* elementary step *O2 → 2 *O on Ru(0001) in the presence of 1.9 adsorbed EtCp per nm², supercell area of 1.59 nm²: optB88-vdW//rev-vdW-DF2 (remark: the same calculation in rev-vdW-DF2 missed its lab check on clean surfaces' barriers; an adsorbed state may be short-lived; no saddle, as the path falls straight to the products; the top lies below the separated reactants or products) energy of the proposed path's top above the adsorbed reactant -0.05 eV
* reaction AlCpI2* → AlI2* + (Cp)* on Al-terminated γ-TiAl(110): optB88-vdW//rev-vdW-DF2 (remark: the same calculation in rev-vdW-DF2 missed its lab check; no saddle was found on the path) energy of the proposed path's top above the adsorbed reactant 0.61 eV, energy of the proposed path's top relative to the gas-phase reactant -1.33 eV
* reaction MoCp2Cl2* → Mo(cyclo[CCHCHCHCH])CpCl2* + H* on Mo(110): r²SCAN+rVV10//rev-vdW-DF2 (remark: the same calculation in rev-vdW-DF2 missed its lab check; it probably has a faster way to split; no saddle, as the path falls straight to the products; further bonds break past the saddle) energy of the proposed path's top above the adsorbed reactant 0.00 eV, energy of the proposed path's top relative to the gas-phase reactant -3.61 eV
* loss of the CH3C(O)CC(CH3)O ligand from Ir(CH3C(O)CC(CH3)O)* to the Ir(211) surface, leaving Ir*: RPBE//rev-vdW-DF2 (remark: no saddle, and the path may rise further) energy of the proposed path's top above the adsorbed reactant 0.05 eV
* loss of Cl from Al(CH3CH(CH2)CH3)2Cl* to form Al(CH3CH(CH2)CH3)2* + Cl* on the Al3Sc(111) facet with a mixed aluminum–scandium top layer: r²SCAN+rVV10//rev-vdW-DF2 (remark: the same calculation in rev-vdW-DF2 missed its lab check; no saddle, as the path falls straight to the products) energy of the proposed path's top above the adsorbed reactant 0.19 eV, energy of the proposed path's top relative to the gas-phase reactant -1.77 eV
* Mo(OH)Cl4* → MoCl4* + OH* on Si-terminated tetragonal MoSi2(112): rev-vdW-DF2 (remark: this method missed its lab check; no saddle was found on the path; further bonds break past the saddle) energy of the proposed path's top above the adsorbed reactant 0.00 eV
* scission of surface-bound Ti(NH3)I4 into surface-bound TiI4 and NH3 on the N/Ti termination of TiN(100): rev-vdW-DF2 (remark: this method missed its lab check; no saddle, and the path may rise further; the top lies below the separated reactants or products) energy of the proposed path's top above the adsorbed reactant 0.61 eV
* Rh(CH2CHCH2)(CO)* dissociation into Rh(CO)* and CH2CHCH2* on Rh(211): RPBE//rev-vdW-DF2 (remark: no saddle, and the path may rise further; the top lies below the separated reactants or products) energy of the proposed path's top above the adsorbed reactant -0.03 eV